SrZn2N2 [P-3m1], (11-20) surface, 5.4 Å film; PBE+D3; electron affinity: 3.26 eV
hexagonal close-packed Ni(0001) surface, 8.0 Å film; WC; magnetic moment: 0.64 μB/atom